Relaxed structures from a DFT study of Si on C's site at the 30° Shockley partial in C (Fd-3m)

They can include metastable forms and reference structures, such as a clean host or a free molecule. Learned potentials proposed many of the starting structures, and made any amorphous part.

The defect in the dipole's cell (C575Si, charge -2), relaxed in r2SCAN:
576
Lattice="13.4648 -12.3769 0.6472 12.7765 12.3769 -0.4994 0 0 10.0687" pbc="T T T"
C 7.863 5.9 -0.175
C 10.815 3.847 -0.055
C 16.621 4.389 -0.076
C 12.26 5.908 -0.052
C 16.613 5.92 -0.086
C 9.333 6.421 -0.107
C 18.058 6.441 -0.128
C 9.35 7.975 -0.086
C 9.401 1.775 -0.021
C 13.777 1.802 0.011
C 10.848 2.305 -0.016
C 15.211 2.324 -0.012
C 15.182 3.864 -0.044
C 12.269 4.366 -0.043
C 13.714 6.424 -0.048
C 13.725 7.964 -0.032
C 10.825 8.484 -0.038
C 15.177 8.477 -0.042
C 10.87 10.029 0.014
C 15.204 10.017 -0.006
C 12.335 10.545 0.036
C 8.076 -0.291 0.132
C 12.403 -0.261 0.084
C 9.492 0.233 0.084
C 8.128 -1.841 0.205
C 18.369 -4.405 0.308
C 6.733 -3.917 0.315
C 6.72 -2.408 0.304
Si 19.887 -2.226 0.307
C 5.283 -4.416 0.376
C 19.86 -3.993 0.38
C 3.871 -1.848 0.47
C 3.922 -0.284 0.562
C 2.517 0.246 0.616
C 21.551 -1.715 0.66
C 2.631 1.808 0.739
C 25.873 -0.262 0.767
C 24.46 0.267 0.804
C 4.133 2.302 0.804
C 21.555 -0.188 0.893
C 4.161 3.85 0.863
C 21.669 2.392 0.996
C 21.683 3.914 1.01
C 5.644 4.345 0.978
C 20.231 1.906 1.119
C 8.608 3.83 1.141
C 18.788 4.416 1.11
C 18.784 5.935 1.106
C 7.132 6.417 1.059
C 7.171 1.731 1.155
C 15.947 1.816 1.248
C 8.636 2.282 1.19
C 17.373 2.349 1.202
C 13.005 3.854 1.225
C 17.351 3.884 1.17
C 10.072 4.358 1.181
C 14.451 4.373 1.215
C 10.066 5.906 1.171
C 14.441 5.911 1.206
C 11.53 6.422 1.202
C 15.887 6.427 1.186
C 11.545 7.967 1.222
C 15.893 7.959 1.197
C 13.006 8.48 1.238
C 14.576 -0.254 1.332
C 18.872 -0.181 1.337
C 11.663 0.25 1.33
C 16.005 0.272 1.305
C 11.597 1.793 1.266
C 13.038 2.313 1.258
C 13.042 10.024 1.281
C 14.496 10.54 1.281
C 11.748 -10.54 1.387
C 13.205 -10.028 1.388
C 13.238 -8.485 1.43
C 14.701 -7.977 1.447
C 13.234 -3.86 1.441
C 13.198 -2.318 1.407
C 10.289 -1.816 1.414
C 14.638 -1.799 1.399
C 10.235 -0.272 1.356
C 7.294 0.197 1.369
C 10.351 -7.957 1.472
C 10.354 -6.426 1.481
C 14.711 -6.433 1.465
C 11.802 -5.913 1.461
C 16.174 -5.926 1.496
C 11.789 -4.375 1.451
C 16.165 -4.375 1.486
C 8.888 -3.88 1.492
C 17.627 -3.857 1.529
C 8.862 -2.343 1.459
C 17.564 -2.296 1.502
C 20.218 0.434 1.477
C 19.117 -6.469 1.622
C 7.46 -5.935 1.555
C 7.453 -4.417 1.551
C 5.999 -1.89 1.594
C 18.96 -1.7 1.636
C 5.997 -0.429 1.596
C 20.605 -4.409 1.698
C 4.56 -3.908 1.662
C 4.572 -2.385 1.684
C 22.092 -3.877 1.807
C 4.707 0.21 1.842
C 22.17 -2.317 1.891
C 23.645 -1.823 1.948
C 1.779 -0.269 1.861
C 0.362 0.258 1.898
C 23.748 -0.25 2.052
C 22.373 0.297 2.118
C 4.856 1.759 2.067
C 22.395 1.865 2.203
C 6.383 2.241 2.305
C 6.384 3.812 2.288
C 20.96 4.428 2.293
C 7.862 5.899 2.347
C 19.503 2.457 2.365
C 19.503 3.942 2.355
C 7.862 4.341 2.362
C 16.623 4.387 2.441
C 16.614 5.919 2.432
C 9.332 6.423 2.413
C 18.059 6.436 2.39
C 9.347 7.978 2.432
C 18.11 0.318 2.542
C 9.401 1.775 2.496
C 13.778 1.802 2.528
C 18.089 1.866 2.467
C 10.848 2.305 2.502
C 15.213 2.324 2.505
C 10.815 3.847 2.462
C 15.183 3.863 2.473
C 12.269 4.367 2.474
C 12.26 5.908 2.466
C 13.714 6.424 2.47
C 13.725 7.964 2.485
C 10.824 8.485 2.484
C 15.177 8.477 2.475
C 10.874 10.031 2.541
C 15.204 10.018 2.512
C 13.911 -10.552 2.631
C 8.075 -0.292 2.649
C 12.405 -0.261 2.601
C 16.721 -0.235 2.592
C 9.492 0.233 2.601
C 13.836 0.258 2.581
C 12.337 10.545 2.563
C 11.051 -10.009 2.675
C 15.386 -10.04 2.655
C 11.072 -8.473 2.71
C 15.423 -8.497 2.705
C 12.522 -7.965 2.7
C 12.528 -6.427 2.715
C 13.982 -5.916 2.718
C 9.617 -4.384 2.742
C 13.969 -4.375 2.71
C 11.056 -3.864 2.71
C 15.421 -3.859 2.723
C 11.024 -2.325 2.677
C 15.373 -2.314 2.689
C 8.128 -1.841 2.722
C 12.459 -1.805 2.654
C 16.804 -1.788 2.699
C 16.899 -7.997 2.755
C 8.184 -6.433 2.795
C 16.91 -6.444 2.774
C 9.629 -5.915 2.752
C 18.382 -5.934 2.841
C 18.379 -4.368 2.825
C 6.733 -3.918 2.832
C 6.72 -2.409 2.821
C 5.284 -4.419 2.893
C 19.857 -3.842 2.894
C 19.852 -2.261 2.896
C 3.871 -1.848 2.987
C 21.411 -1.773 3.12
C 3.923 -0.284 3.079
C 2.518 0.247 3.133
C 20.272 0.433 3.177
C 25.871 -0.262 3.297
C 21.588 -0.216 3.328
C 24.453 0.269 3.334
C 2.632 1.809 3.256
C 4.134 2.303 3.321
C 4.162 3.853 3.38
C 20.256 1.906 3.54
C 21.679 2.401 3.494
C 21.687 3.918 3.522
C 5.645 4.349 3.494
C 18.788 4.419 3.639
C 18.784 5.937 3.633
C 7.123 6.436 3.563
C 7.171 1.731 3.672
C 8.636 2.281 3.707
C 17.371 2.353 3.727
C 8.608 3.83 3.659
C 13.005 3.855 3.742
C 17.35 3.887 3.695
C 10.072 4.358 3.698
C 14.45 4.374 3.732
C 10.066 5.907 3.688
C 14.441 5.911 3.723
C 11.53 6.422 3.719
C 15.887 6.428 3.703
C 11.544 7.966 3.739
C 15.893 7.96 3.714
C 18.966 -0.198 3.769
C 11.662 0.25 3.846
C 15.997 0.271 3.832
C 11.596 1.793 3.783
C 15.945 1.817 3.772
C 13.037 2.314 3.775
C 13.007 8.48 3.755
C 13.045 10.023 3.799
C 14.498 10.539 3.799
C 11.748 -10.54 3.909
C 13.205 -10.027 3.908
C 13.238 -8.485 3.949
C 13.194 -2.318 3.927
C 10.288 -1.816 3.931
C 14.631 -1.8 3.92
C 10.235 -0.272 3.873
C 14.571 -0.254 3.858
C 7.294 0.197 3.887
C 10.353 -7.955 3.987
C 14.702 -7.976 3.965
C 10.355 -6.425 3.998
C 14.712 -6.432 3.982
C 11.801 -5.912 3.978
C 16.177 -5.922 4.013
C 11.788 -4.375 3.968
C 16.167 -4.372 4.002
C 8.888 -3.88 4.009
C 13.232 -3.86 3.958
C 17.632 -3.85 4.042
C 8.861 -2.343 3.976
C 17.599 -2.297 3.996
C 19.08 -1.745 4.035
C 19.118 -6.46 4.137
C 7.459 -5.934 4.075
C 7.453 -4.417 4.069
C 5.999 -1.89 4.111
C 5.997 -0.429 4.113
C 20.596 -4.37 4.204
C 4.56 -3.907 4.178
C 4.572 -2.384 4.201
C 22.078 -3.869 4.323
C 22.111 -2.314 4.388
C 1.783 -0.269 4.378
C 4.707 0.211 4.359
C 0.368 0.258 4.415
C 23.608 -1.815 4.451
C 23.692 -0.249 4.58
C 22.253 0.3 4.639
C 4.856 1.76 4.584
C 22.355 1.857 4.719
C 6.383 2.241 4.821
C 6.384 3.814 4.803
C 20.963 4.417 4.809
C 19.536 2.355 4.875
C 19.522 3.899 4.867
C 7.859 4.345 4.874
C 7.858 5.91 4.858
C 16.612 5.922 4.949
C 9.33 6.426 4.926
C 18.058 6.442 4.907
C 9.342 7.98 4.946
C 18.211 0.303 5.036
C 9.401 1.774 5.013
C 13.776 1.802 5.045
C 18.116 1.839 4.971
C 10.848 2.305 5.019
C 15.209 2.326 5.022
C 10.815 3.847 4.979
C 15.181 3.865 4.99
C 12.269 4.366 4.991
C 16.62 4.392 4.958
C 12.26 5.908 4.983
C 13.715 6.424 4.987
C 13.725 7.964 5.002
C 10.819 8.485 4.996
C 15.177 8.477 4.993
C 10.859 10.03 5.047
C 15.206 10.018 5.029
C 13.915 -10.551 5.148
C 12.401 -0.261 5.119
C 16.765 -0.241 5.09
C 9.492 0.232 5.118
C 13.83 0.258 5.098
C 12.331 10.546 5.071
C 11.035 -10.018 5.193
C 15.387 -10.039 5.172
C 11.065 -8.477 5.227
C 15.424 -8.496 5.222
C 12.519 -7.968 5.217
C 12.527 -6.428 5.232
C 13.982 -5.916 5.235
C 13.97 -4.374 5.226
C 11.055 -3.865 5.227
C 15.424 -3.859 5.237
C 11.022 -2.325 5.194
C 15.385 -2.313 5.197
C 8.128 -1.841 5.239
C 12.455 -1.806 5.171
C 16.837 -1.787 5.201
C 8.076 -0.292 5.166
C 16.9 -7.995 5.272
C 8.184 -6.438 5.312
C 16.911 -6.442 5.29
C 9.628 -5.918 5.269
C 9.616 -4.386 5.259
C 18.379 -4.366 5.34
C 6.733 -3.916 5.349
C 6.72 -2.408 5.338
C 18.382 -5.931 5.357
C 5.283 -4.415 5.41
C 19.853 -3.834 5.408
C 19.849 -2.253 5.385
C 3.872 -1.848 5.505
C 21.377 -1.77 5.642
C 3.923 -0.284 5.597
C 2.518 0.247 5.651
C 25.871 -0.262 5.801
C 24.455 0.267 5.838
C 2.632 1.809 5.773
C 4.134 2.303 5.838
C 21.503 -0.216 5.908
C 4.162 3.853 5.897
C 21.667 2.391 6.029
C 21.682 3.913 6.044
C 5.645 4.348 6.01
C 20.229 1.909 6.148
C 18.788 4.418 6.143
C 18.784 5.936 6.14
C 7.122 6.435 6.077
C 7.171 1.731 6.188
C 8.636 2.281 6.222
C 17.372 2.352 6.231
C 8.608 3.829 6.172
C 17.35 3.886 6.202
C 10.072 4.358 6.214
C 14.45 4.374 6.249
C 10.066 5.908 6.203
C 14.441 5.911 6.241
C 11.53 6.422 6.235
C 15.887 6.428 6.221
C 15.894 7.96 6.232
C 18.887 -0.199 6.338
C 16.003 0.271 6.335
C 11.596 1.793 6.301
C 15.946 1.816 6.279
C 13.037 2.314 6.292
C 13.005 3.855 6.259
C 11.543 7.967 6.253
C 13.006 8.48 6.27
C 13.042 10.024 6.312
C 14.497 10.54 6.313
C 11.747 -10.541 6.421
C 13.204 -10.028 6.422
C 13.195 -2.318 6.439
C 10.288 -1.816 6.449
C 14.634 -1.8 6.429
C 10.235 -0.272 6.391
C 14.574 -0.254 6.363
C 7.294 0.197 6.404
C 11.662 0.25 6.364
C 13.238 -8.485 6.465
C 10.351 -7.958 6.506
C 14.701 -7.977 6.481
C 10.354 -6.426 6.515
C 14.712 -6.433 6.499
C 11.801 -5.913 6.495
C 16.176 -5.923 6.53
C 11.788 -4.376 6.485
C 16.165 -4.374 6.518
C 8.888 -3.88 6.527
C 13.233 -3.86 6.474
C 8.861 -2.343 6.494
C 17.59 -2.301 6.503
C 19.053 -1.752 6.519
C 20.211 0.437 6.495
C 7.459 -5.934 6.59
C 7.453 -4.417 6.586
C 17.627 -3.852 6.555
C 5.999 -1.89 6.628
C 5.997 -0.429 6.632
C 19.118 -6.461 6.652
C 20.595 -4.371 6.718
C 4.561 -3.908 6.696
C 4.573 -2.385 6.719
C 22.079 -3.872 6.838
C 22.113 -2.323 6.897
C 1.779 -0.269 6.894
C 4.707 0.21 6.876
C 0.361 0.258 6.931
C 23.617 -1.821 6.959
C 23.735 -0.255 7.079
C 22.353 0.278 7.143
C 4.856 1.759 7.101
C 22.388 1.857 7.233
C 6.382 2.241 7.337
C 6.384 3.812 7.319
C 20.959 4.428 7.326
C 19.502 2.457 7.394
C 19.502 3.942 7.388
C 7.862 4.339 7.387
C 7.863 5.895 7.368
C 9.332 6.422 7.442
C 18.059 6.436 7.424
C 18.106 0.314 7.546
C 9.401 1.775 7.53
C 18.088 1.863 7.483
C 10.848 2.305 7.536
C 15.213 2.324 7.538
C 10.815 3.847 7.495
C 15.183 3.863 7.507
C 12.269 4.367 7.508
C 16.623 4.387 7.475
C 12.26 5.908 7.499
C 16.614 5.918 7.466
C 13.714 6.424 7.503
C 9.346 7.978 7.463
C 13.725 7.964 7.518
C 10.823 8.485 7.512
C 15.177 8.477 7.509
C 15.204 10.017 7.545
C 12.405 -0.261 7.635
C 16.718 -0.234 7.613
C 9.492 0.233 7.635
C 13.836 0.258 7.614
C 13.778 1.802 7.562
C 10.871 10.031 7.559
C 12.335 10.545 7.586
C 13.911 -10.552 7.664
C 11.047 -10.014 7.707
C 15.386 -10.04 7.688
C 11.07 -8.475 7.743
C 15.423 -8.497 7.739
C 12.52 -7.967 7.734
C 12.528 -6.427 7.749
C 13.969 -4.375 7.743
C 11.056 -3.864 7.744
C 11.024 -2.325 7.711
C 15.375 -2.315 7.707
C 12.459 -1.805 7.688
C 16.809 -1.788 7.708
C 8.075 -0.292 7.683
C 16.899 -7.997 7.789
C 8.184 -6.433 7.829
C 16.909 -6.444 7.807
C 9.629 -5.916 7.786
C 13.982 -5.917 7.752
C 9.617 -4.385 7.776
C 15.42 -3.86 7.753
C 8.128 -1.841 7.757
C 18.381 -5.935 7.872
C 5.284 -4.419 7.927
C 18.376 -4.37 7.854
C 6.733 -3.918 7.866
C 19.849 -3.843 7.919
C 6.72 -2.409 7.856
C 19.834 -2.257 7.856
C 3.871 -1.848 8.021
C 21.401 -1.775 8.146
C 3.922 -0.284 8.113
C 2.517 0.246 8.167
C 20.261 0.435 8.199
C 25.869 -0.263 8.326
C 2.631 1.808 8.29
C 21.575 -0.221 8.362
C 24.45 0.269 8.363
C 4.133 2.302 8.355
C 4.161 3.85 8.414
C 21.676 2.399 8.525
C 5.644 4.344 8.526
C 20.253 1.905 8.571
C 21.686 3.917 8.555
C 7.132 6.412 8.581
C 18.929 -0.17 8.75
C 7.171 1.731 8.706
C 8.636 2.281 8.74
C 8.608 3.83 8.691
C 17.351 3.884 8.727
C 10.072 4.358 8.731
C 18.788 4.417 8.672
C 10.066 5.906 8.721
C 18.784 5.936 8.667
C 15.887 6.427 8.738
C 15.893 7.959 8.748
C 11.597 1.793 8.817
C 15.946 1.816 8.803
C 13.038 2.313 8.809
C 17.372 2.348 8.756
C 13.005 3.855 8.776
C 14.451 4.373 8.766
C 14.441 5.911 8.757
C 11.53 6.422 8.752
C 11.545 7.966 8.771
C 13.007 8.48 8.788
C 13.043 10.023 8.829
C 14.497 10.539 8.831
C 11.746 -10.541 8.941
C 13.204 -10.028 8.941
C 14.636 -1.8 8.949
C 18.985 -1.676 8.919
C 10.235 -0.272 8.907
C 14.573 -0.254 8.89
C 7.294 0.197 8.921
C 11.663 0.25 8.881
C 15.997 0.27 8.862
C 13.238 -8.486 8.982
C 10.352 -7.956 9.021
C 14.701 -7.977 8.998
C 10.355 -6.425 9.032
C 14.711 -6.433 9.016
C 11.802 -5.912 9.012
C 16.175 -5.925 9.047
C 11.789 -4.375 9.003
C 16.166 -4.373 9.035
C 8.888 -3.88 9.044
C 13.234 -3.86 8.992
C 8.862 -2.343 9.011
C 13.197 -2.318 8.959
C 17.567 -2.285 8.994
C 10.289 -1.816 8.966
C 7.459 -5.935 9.109
C 7.453 -4.417 9.104
C 17.63 -3.851 9.068
C 5.999 -1.89 9.145
C 5.997 -0.429 9.149
C 19.116 -6.47 9.167
C 20.606 -4.421 9.228
C 4.56 -3.908 9.213
C 4.572 -2.385 9.235
C 22.089 -3.879 9.36
C 22.157 -2.312 9.419
C 1.782 -0.27 9.411
C 4.706 0.21 9.393
C 0.367 0.257 9.447
C 23.632 -1.818 9.468
C 23.698 -0.248 9.608
C 4.856 1.759 9.618
C 22.261 0.31 9.672
C 22.357 1.862 9.75
C 6.384 3.812 9.838
C 20.963 4.415 9.843
C 6.382 2.241 9.855
C 19.536 2.35 9.911
C 19.522 3.896 9.902
C 7.861 4.342 9.909
C 18.114 1.838 10.006
C 16.761 -0.239 10.125
C 13.832 0.257 10.133
C 18.2 0.307 10.067
C 13.913 -10.552 10.181
C 11.036 -10.016 10.226
C 15.385 -10.041 10.206
C 11.024 -2.325 10.228
C 15.386 -2.312 10.231
C 12.458 -1.806 10.205
C 16.831 -1.781 10.233
C 11.066 -8.476 10.261
C 15.422 -8.5 10.256
C 12.519 -7.968 10.251
C 16.895 -8.002 10.306
C 16.904 -6.455 10.324
C 8.184 -6.439 10.346
C 12.527 -6.427 10.266
C 9.628 -5.918 10.304
C 13.982 -5.916 10.27
C 9.617 -4.386 10.293
C 13.971 -4.373 10.26
C 11.056 -3.865 10.261
C 15.426 -3.858 10.272
C 18.367 -5.953 10.39
